Computed values

| crystal | space group | system | functional | remark | result |
|---|---|---|---|---|---|
| ordered Rb0.5K1.5NaAs | P3m1, trigonal | - | HLE16 | doubtful | mean electronic dielectric constant ε∞ 5.177; n_avg (long-wavelength limit, mean over directions) 2.275 |
| LaIrAl2 | Cmcm | (001) surface, 3.7 Å film | vdW-DF-C09 | doubtful: it includes the strain energy of another functional's geometry | surface energy γ 1.7 J/m^2 |
| TiNiSi-type CoMnGe(001) | - | 10.5 Å thin film | HSE06 | doubtful | WF 4.5 eV |
| ordered Sc0.5Al0.5N(001) | P4/nmm, tetragonal | 8.4 Å thin film | r2SCAN+rVV10 | - | E_vac − E_CBM 2.0 eV |
| CoSb2O3Br2 | - | Cl substituting for O (site 2 of 2) in a sheet, 1 in 12 | HSE06 | not the ground state; doubtful | ionization potential (IP) 4.1 eV |
| scheelite lanthanum niobate(101) | - | 4.9 Å thin film | HSE12s | - | E_vac − E_CBM 2.0 eV |
| AlZnLa(001) | Pnma, orthorhombic | 11.2 Å thin film | r²SCAN | - | surface energy γ 1.4 J/m^2 |
| Al2Pt4ScY | P-6m2, hexagonal | - | HSE03 | - | density of states within about 0.4 eV of the Fermi energy 0.439 states/eV per atom |